Computed values

## orthorhombic ordered Hf0.5Ti1.5N [No. 38]
the Boltzmann equation for a metal (on r2SCAN's electron-phonon coupling, with PBEsol's spin-orbit correction) results
r2SCAN electron mean free path at 300 K, including any spin-orbit correction: 5.1 nm
ρ_ph(300 K): 28.82 μΩ cm
r2SCAN square-wire resistivity ρ (w = 8 nm, T = 300 K, any SOC correction included): 21.1 μΩ cm
τ_Drude (300 K, r2SCAN, SOC-corrected where applicable): 12.0 fs
ratio of worst-direction to best-direction resistivity in r2SCAN, after any SOC correction: 3.36
phonon-limited resistivity at 300 K along the most conductive direction (r2SCAN, with any spin-orbit correction): 15.65 μΩ cm

## orthorhombic AgSr [No. 63]
revTPSS results
enthalpy of formation: -0.20 eV/atom